pristine Mo(110), MoOCl4 adsorbed on a full inhibitor layer of butanethiol (bound by BuSH → C4H9S* + ½ H2; 5.9 per nm²), less one molecule per cell,, simulation cell cross-section 1.54 nm² by transition-state theory on rev-vdW-DF2//r2SCAN+rVV10 (remark: not checked against measurements; its electronic state is in doubt; the inhibitors move aside, over an unknown barrier; with estimated vibrations) => Arrhenius E_des for intact molecular desorption at 400 °C 4.32 eV, log10(k_des/s⁻¹) for molecular desorption at 250 °C -24.1, log10(k_des/s⁻¹) for molecular desorption at 400 °C -14.8, log10(k_des/s⁻¹) for molecular desorption at 550 °C -8.9
β-Si3N4(0001) with 6.0 OH and 6.0 NH per nm², tetraisopropoxohafnium adsorbed, 1.50 nm² cell by transition-state theory on rev-vdW-DF2//r2SCAN+rVV10 (remark: not checked against measurements; the slab has a lower form) => Arrhenius E_des for intact molecular desorption at 250 °C 1.33 eV, log10(k_des/s⁻¹) for molecular desorption at 150 °C 5.8, log10(k_des/s⁻¹) for molecular desorption at 250 °C 8.9, log10(k_des/s⁻¹) for molecular desorption at 350 °C 10.9, log10(k_des/s⁻¹) for molecular desorption at 450 °C 12.4
OH-terminated amorphous SiO₂ (4.1 OH nm⁻²), triisobutylaluminium adsorbed, simulation cell cross-section 1.45 nm² by transition-state theory on rev-vdW-DF2//r2SCAN+rVV10 (remark: not checked against measurements; one patch of a glass that a learned potential made; the slab has a lower form) => Arrhenius E_des for intact molecular desorption at 250 °C 1.22 eV, log10(k_des/s⁻¹) for molecular desorption at 150 °C 4.9, log10(k_des/s⁻¹) for molecular desorption at 250 °C 7.7, log10(k_des/s⁻¹) for molecular desorption at 350 °C 9.6, log10(k_des/s⁻¹) for molecular desorption at 450 °C 10.9
OH-terminated amorphous Al₂O₃ (7.2 OH nm⁻²), tetrakis(dimethylamido)molybdenum adsorbed on a full inhibitor layer of (dimethylamino)trimethylsilane (bound by SiMe3(NMe2) + H* → SiC3H9* + C2H7N; 2.7 per nm²), less one molecule per cell,, simulation cell cross-section 1.11 nm² by transition-state theory on HSE06-D3(BJ)//r2SCAN+rVV10 (remark: not checked against measurements; one patch of a glass that a learned potential made; the slab has a lower form; with estimated vibrations) => Arrhenius E_des for intact molecular desorption at 250 °C 0.89 eV, log10(k_des/s⁻¹) for molecular desorption at 150 °C 8.0, log10(k_des/s⁻¹) for molecular desorption at 250 °C 10.0, log10(k_des/s⁻¹) for molecular desorption at 350 °C 11.4
pristine W(110), MoCl5 adsorbed on a full inhibitor layer of (dimethylamino)trimethylsilane (bound by SiMe3(NMe2) → SiC5H14N* + ½ H2; 2.0 per nm²), less one molecule per cell,, simulation cell cross-section 1.48 nm² by transition-state theory on rev-vdW-DF2//r2SCAN+rVV10 (remark: not checked against measurements; with estimated vibrations) => Arrhenius E_des for intact molecular desorption at 400 °C 6.71 eV, log10(k_des/s⁻¹) for molecular desorption at 250 °C -46.0, log10(k_des/s⁻¹) for molecular desorption at 400 °C -31.6, log10(k_des/s⁻¹) for molecular desorption at 550 °C -22.4
bare Ru(0001), dichlorobis(cyclopentadienyl)hafnium adsorbed, 1.01 nm² cell by transition-state theory on rev-vdW-DF2//r2SCAN+rVV10 (remark: this method missed its lab check on desorption) => Arrhenius E_des for intact molecular desorption at 250 °C 1.63 eV, log10(k_des/s⁻¹) for molecular desorption at 150 °C -1.2, log10(k_des/s⁻¹) for molecular desorption at 250 °C 2.6, log10(k_des/s⁻¹) for molecular desorption at 350 °C 5.1, log10(k_des/s⁻¹) for molecular desorption at 450 °C 6.8
OH-terminated amorphous HfO₂ (6.7 OH nm⁻²), tetrakis(ethylmethylamido)hafnium adsorbed on a full inhibitor layer of butanethiol (bound by BuSH + OH* → C4H9S* + H2O; 3.3 per nm²), less one molecule per cell,, simulation cell cross-section 1.19 nm² by transition-state theory on ωB97M-V//r2SCAN+rVV10 (remark: not checked against measurements; one patch of a glass that a learned potential made; with estimated vibrations) => Arrhenius E_des for intact molecular desorption at 250 °C 1.20 eV, log10(k_des/s⁻¹) for molecular desorption at 150 °C 6.1, log10(k_des/s⁻¹) for molecular desorption at 250 °C 8.9, log10(k_des/s⁻¹) for molecular desorption at 350 °C 10.7
TiC(100) (clean surface), HfCl4 adsorbed, simulation cell cross-section 1.21 nm² by transition-state theory on optB88-vdW//r2SCAN+rVV10 (remark: not checked against measurements) => Arrhenius E_des for intact molecular desorption at 250 °C 2.57 eV, log10(k_des/s⁻¹) for molecular desorption at 150 °C -12.3, log10(k_des/s⁻¹) for molecular desorption at 250 °C -6.4, log10(k_des/s⁻¹) for molecular desorption at 350 °C -2.5, log10(k_des/s⁻¹) for molecular desorption at 450 °C 0.4